Computed values

Q: What does DFT-HSE06 give for the (010) surface of Mg5S3Se2 (Cm) (4.1 Å film)?
A: The IP is 7.27 eV.

Q: What does optB88-vdW give for Te incorporated on the P sublattice in antifluorite diiridium phosphide (1 out of 8)?
A: The average DOS within approximately ±0.4 eV of the Fermi level is 0.298 states/eV per atom.

Q: What does DFT-PBEsol give for a (001) film of NiSi (about 8 Å thick, with Co for the outermost Ni)?
A: The average nearest-neighbor distance is 2.243 Å, the vertical height h between the lowest and highest atoms is 6.564 Å and the distance from a substituent to the closest unsubstituted atom of the slab is 2.213 Å.

Task: estimate the DFT-r2SCAN result for a neutral missing N atom (site 2 of 8) in monoclinic ordered Si1.5Ge1.5N4 (Pm) (28-site supercell, all Δμ = 0 relative to the elemental phases) (remark: doubtful).
Answer: defect formation energy 4.69 eV